Q: What does PBEsol give for interfacial diffusion of Zr at the Cu(111)/α-Al2O3(0001) coincidence interface with Al termination (coincidence-site match of 13:4 surface cells, θ = 13.9°, Al2O3 strain -4.2%, -4.2%) (remark: the same calculation in r2SCAN missed its lab check; an idealized interface; the cell's two interfaces act on each other across the thin layer)?
A: The migration barrier of the pair of substitutional Zr and a vacancy on Cu sites (along [-101]) is 2.96 eV and the migration barrier of the pair of substitutional Zr and a vacancy on Cu sites (along [1-21]) is 2.96 eV.

Task: estimate the PBEsol result for Zr diffusion along the coincidence interface of Cu(001) with TiN(001) (coincidence-site match of 13:9 surface cells, θ = 33.7°, TiN strain 1.5%, 1.5%) (remark: the same calculation in r2SCAN missed its lab check; an idealized interface).
Answer: migration barrier of the pair of substitutional Zr and a vacancy on Cu sites (along [110]) 1.87 eV and migration barrier of the pair of substitutional Zr and a vacancy on Cu sites (along [-110]) 1.87 eV